GGA-PBEsol gives orthorhombic Ge1 O5 W1 [No. 25] (remark: doubtful: the gap is so narrow that the bands may be inverted) a hole mass (harmonic mean over directions) of 2.468 m_e.

LAK gives BaSrW2O8 [I-4] (+1.5% biaxial strain in the (001) plane) a volume of 16 Å³/atom.

GGA-PBEsol gives LaNi4Ga [P-6m2] a density of states within about 0.2 eV of the Fermi level of 0.613 states/eV per atom.

GGA-PBE gives cubic Cs2 F6 Mn1 Na1 [No. 225] a density of states within about 0.2 eV of the Fermi level of 0.504 states/eV per atom, a spin polarisation near the Fermi level of 100 % and a largest spin moment on one atom of 3.673 μB.